Crystal & Space group & Functional & Reflectance at a wavelength of 450 nm [%] & Reflectance at a wavelength of 550 nm [%] & Reflectance at a wavelength of 633 nm [%] & Reflectance at a wavelength of 650 nm [%] \\
\hline
Mn₃ZnGa₂ & P4/mmm & DFT (r2SCAN) & 49 & 50 & 51 & 51 \\